First-principles data

r²SCAN+rVV10 gives Sc-doped GaN in the planar-constrained layered hexagonal phase (41.7% cation substitution, dopants sequentially filling neighboring (0001) planes) (fully relaxed Ga28Sc20N48 supercell) an average effective coordination number of Sc of 4.6, a mean bond length of scandium atoms of 2.105 Å, an average effective coordination number of Ga of 4.7, a mean bond length of gallium atoms of 2.059 Å, an average effective coordination number of N of 4.7 and a mean bond length of nitrogen atoms of 2.078 Å. r²SCAN+rVV10 predicts that ZrO2 in the tetragonal P42/nmc structure with Sc replacing 6.25% of the cations, charge-balanced by vacancies on 1.56% of the O sites (film constrained in plane to the (111) net of the polar phase, biaxially strained by -3%, own lowest-energy orientation, alloy modeled by one Zr30Sc2O63 SQS) (remark: the tetragonal cell is distorted, and is tetragonal only on average) has an average effective coordination number of Sc of 5.9, a mean bond length of scandium atoms of 2.134 Å, an average effective coordination number of Zr of 6.4, a mean bond length of zirconium atoms of 2.137 Å, an average effective coordination number of O of 3.3 and a mean bond length of oxygen atoms of 2.138 Å. r²SCAN+rVV10 gives perovskite-structured LaScO3 (coherently strained (001) film, biaxial ε∥ = -1%, P21/m symmetry) (remark: not checked against measurements) an effective CN of Sc atoms of 6, a maximum scandium offset with respect to its site in the ideal structure of 0.00 Å and a maximum oxygen offset with respect to its site in the ideal structure of 0.58 Å. r²SCAN+rVV10 gives rock-salt Al0.67Sc0.33N with 18.8% Ti substitution and 6.25% compensating cation vacancies (both per cation site) (stress-free, Al20Sc16Ti9N48 SQS supercell, one configuration) an average effective coordination number of Sc of 5.8, a mean bond length of scandium atoms of 2.172 Å, an average effective coordination number of Al of 5.7, a mean bond length of aluminum atoms of 2.059 Å, an average effective coordination number of Ti of 5.4 and a mean bond length of titanium atoms of 2.057 Å. r²SCAN+rVV10 gives Sc-doped m-Hf0.5Zr0.5O2 (P21/c), 6.25 cat% Sc, with 1.56% compensating O vacancies (film constrained in plane to the (001) net of the polar phase, biaxially strained by 0%, own lowest-energy orientation, alloy modeled by one Hf15Zr15Sc2O63 SQS) an average effective coordination number of Sc of 6.2, a mean bond length of scandium atoms of 2.128 Å, an average effective coordination number of Hf of 6.7, a mean bond length of hafnium atoms of 2.123 Å, an average effective coordination number of Zr of 6.6 and a mean bond length of zirconium atoms of 2.136 Å. r²SCAN+rVV10 predicts that the P21/c monoclinic phase of HfO2 with Sc dopants on 3.12% of cation sites and Nb co-dopants on 3.12% (stress-free, Hf30ScNbO64 SQS supercell, one configuration) has an average effective coordination number of Sc of 6.6, a mean bond length of scandium atoms of 2.149 Å, an average effective coordination number of Hf of 6.7, a mean bond length of hafnium atoms of 2.125 Å, an average effective coordination number of Nb of 6.4 and a mean bond length of niobium atoms of 2.041 Å. r²SCAN+rVV10 predicts that the P21/c monoclinic phase of ZrO2 with Sc dopants on 6.25% of cation sites and Nb co-dopants on 6.25% (stress-free, Zr28Sc2Nb2O64 SQS supercell, one configuration) has an average effective coordination number of Sc of 6.5, a mean bond length of scandium atoms of 2.150 Å, an average effective coordination number of Zr of 6.7, a mean bond length of zirconium atoms of 2.140 Å, an average effective coordination number of Nb of 6.5 and a mean bond length of niobium atoms of 2.045 Å. r²SCAN+rVV10 predicts that the P21/c monoclinic phase of ZrO2 with Sc dopants on 9.38% of cation sites and V co-dopants on 9.38% (stress-free, Zr26Sc3V3O64 SQS supercell, one configuration) has an average effective coordination number of Sc of 6.1, a mean bond length of scandium atoms of 2.127 Å, an average effective coordination number of Zr of 6.5, a mean bond length of zirconium atoms of 2.128 Å, an average effective coordination number of V of 4.4 and a mean bond length of vanadium atoms of 1.817 Å. r²SCAN+rVV10 predicts that Hf0.5Zr0.5O2 in the tetragonal P42/nmc structure with Sc replacing 12.5% of the cations, charge-balanced by vacancies on 3.12% of the O sites (film constrained in plane to the (001) net of the polar phase, biaxially strained by 0%, own lowest-energy orientation, alloy modeled by one Hf14Zr14Sc4O62 SQS) has an average effective coordination number of Sc of 6.1, a mean bond length of scandium atoms of 2.142 Å, an average effective coordination number of Hf of 6.6, a mean bond length of hafnium atoms of 2.138 Å, an average effective coordination number of Zr of 6.5 and a mean bond length of zirconium atoms of 2.150 Å. r²SCAN+rVV10 predicts that HfO2 in the tetragonal P42/nmc structure with Sc replacing 6.25% of the cations, charge-balanced by vacancies on 1.56% of the O sites (film constrained in plane to the (111) net of the polar phase, biaxially strained by -1%, own lowest-energy orientation, alloy modeled by one Hf30Sc2O63 SQS) (remark: the tetragonal cell is distorted, and is tetragonal only on average) has an average effective coordination number of Sc of 6.0, a mean bond length of scandium atoms of 2.138 Å, an average effective coordination number of Hf of 6.6, a mean bond length of hafnium atoms of 2.131 Å, an average effective coordination number of O of 3.4 and a mean bond length of oxygen atoms of 2.132 Å. r²SCAN+rVV10 predicts that monoclinic (P21/c) Hf0.5Zr0.5O2 with Sc on 3.12% of the cation sites and P on 3.12% of the cation sites (stress-free, one quasi-random Hf15Zr15ScPO64 cell) has an average effective coordination number of Sc of 6.4, a mean bond length of scandium atoms of 2.144 Å, an average effective coordination number of Hf of 6.6, a mean bond length of hafnium atoms of 2.122 Å, an average effective coordination number of Zr of 6.6 and a mean bond length of zirconium atoms of 2.133 Å. r²SCAN+rVV10 gives perovskite-structured PrScO3 (orthorhombic Pnma crystal, free of mechanical stress) (remark: not checked against measurements) an effective CN of Sc atoms of 6, a maximum scandium offset with respect to its site in the ideal structure of 0.00 Å and a maximum oxygen offset with respect to its site in the ideal structure of 0.61 Å. r²SCAN+rVV10 gives HfO2 (Pbcn, SG 60) with scandium at 12.5% of cation sites, charge neutrality being kept by oxygen vacancies at 3.12% of oxygen sites (stress-free, Hf28Sc4O62 SQS supercell, one configuration) an average effective coordination number of Sc of 5.1, a mean bond length of scandium atoms of 2.065 Å, an average effective coordination number of Hf of 5.7, a mean bond length of hafnium atoms of 2.077 Å, an average effective coordination number of O of 2.9 and a mean bond length of oxygen atoms of 2.077 Å. r²SCAN+rVV10 predicts that P42/nmc ZrO2 containing 6.25 cation% Sc, compensating O vacancies on 1.56% and further uncompensated O vacancies on 3.12% of the O sites (stress-free, Zr30Sc2O61 SQS supercell, one configuration) has an average effective coordination number of Sc of 6.3, a mean bond length of scandium atoms of 2.149 Å, an average effective coordination number of Zr of 6.5, a mean bond length of zirconium atoms of 2.155 Å, an average effective coordination number of O of 3.4 and a mean bond length of oxygen atoms of 2.154 Å. r²SCAN+rVV10 predicts that Sc/Ta co-substituted anatase TiO2 with 1 Sc and 1 Ta on the Ti sublattice per 16 f.u. (energetically preferred among the configurations studied, mechanically free, space group No. 25 (Pmm2)) (remark: not checked against measurements) has an effective CN of Sc atoms of 5.9, a maximum scandium offset with respect to its site in the ideal structure of 0.00 Å, an avg. bond distance for Ta of 1.963 Å, a minimum first-shell bond length R_min of Ta of 1.915 Å, an effective CN of Ta atoms of 5.9 and a maximum tantalum offset with respect to its site in the ideal structure of 0.04 Å. r²SCAN+rVV10 predicts that P42/nmc tetragonal ZrO2:(Sc,Cl), Sc on 3.12% of cation sites, Cl on 1.56% of anion sites (stress-free, Zr31ScO63Cl SQS supercell, one configuration) has an average effective coordination number of Sc of 5.4, a mean bond length of scandium atoms of 2.065 Å, an average effective coordination number of Zr of 6.4, a mean bond length of zirconium atoms of 2.145 Å, an average effective coordination number of O of 3.2 and a mean bond length of oxygen atoms of 2.143 Å.